Calculated properties

Si(100)-(2×1) passivated with one F per dimer atom (two per dimer), etch step F2(g) → F (on a further Si) + F (on its neighbour Si and a further Si), with the surface's Si-Si parted (the first reaction of F2 near the Ge-Si back bond of (*Si)2GeF2; once the site has reacted with 1 F2; Ge in place of the reacting Si atom), lateral cell area of 1.18 nm² by rev-vdW-DF2//r²SCAN+rVV10 (remark: r2SCAN+rVV10 missed its lab check on barriers; another bond may react more easily; the saddle may be that of another motion) -> energy barrier from the adsorbed state 0.04 eV, TS energy relative to separated reactants -0.06 eV, transition-state energy relative to the final state, E_TS − E_FS 5.32 eV, maximum energy climb along the reaction path, from any state to a later one 0.04 eV
RuSi(110), CsCl structure type, smooth bare surface, (1×1) slab by r²SCAN + Boltzmann transport (remark: this method missed its lab check on pure metals) -> 1 - p (0 for a specular surface) 0.272, thickness-normalized surface resistivity contribution, Δρ·t per surface, thick film, current-direction average 8.92 μΩ cm nm, resistivity increase due to surface scattering times film thickness, per surface, for thick films carrying current along [001] 4.24 μΩ cm nm, resistivity increase due to surface scattering times film thickness, per surface, for thick films carrying current along [1-10] 13.60 μΩ cm nm, diffuse scattering fraction 1 - p before relaxation (0 for specular scattering) 0.352, dρ/d(1/t) per surface in the thick-film limit for specularity parameter p = 0 32.80 μΩ cm nm
gaseous 4-MeOC6H4NH2⁺, doublet, cation of: 4-methoxyaniline by ωB97X-D3(BJ) -> stockholder (Hirshfeld) charge on the CH3 group 0.24 e, Hirshfeld group spin population ρ_spin(NH2) 0.25, lowest Hirshfeld spin population on one C atom that bears no H 0.14, highest Hirshfeld spin population on one C atom that bears no H 0.19, minimum Hirshfeld spin population on a single CH group 0.03, max Hirshfeld ρ_spin on one CH group 0.12
cubic Y2O3 (space group No. 206), silicon–oxygen complex (Si_{Y}–O_{i}), charge state -1, at the Y site coordinated by 6 O at 2.25–2.33 Å by r2SCAN (remark: such values missed their lab check) -> initial-state shift in O 1s core-electron binding energy (ΔCEBE) from its perfect-crystal value, for a single atom 1.4 Å from the defect center -0.09 eV, initial-state shift in O 1s core-electron binding energy (ΔCEBE) from its perfect-crystal value, for a single atom 1.6 Å from the defect center 0.52 eV, initial-state shift in O 1s core-electron binding energy (ΔCEBE) from its perfect-crystal value, for a single atom 1.7 Å from the defect center 0.62 eV, initial-state shift in O 1s core-electron binding energy (ΔCEBE) from its perfect-crystal value, for a single atom 1.8 Å from the defect center 0.70 eV, initial-state shift in O 1s core-electron binding energy (ΔCEBE) from its perfect-crystal value, for a single atom 3.4 Å from the defect center -0.86 eV, oxygen 1s initial-state core-level shift (CLS) in binding energy with respect to the pristine crystal, for the one atom with the lower value among 2 inequivalent types 3.5 Å from the center of the defect -0.82 eV